At the rev-vdW-DF2 level, the (010) surface plane of monoclinic ordered Cd₀.₅Hg₀.₅Se (Cm, monoclinic) (6.5 Å thick layer) shows a computed smallest direct gap of 1.072 eV.

According to DFT (r2SCAN), the (100) surface plane of alpha-ThCl₄ (12.9 Å thick layer) has a computed smallest direct gap of 4.285 eV.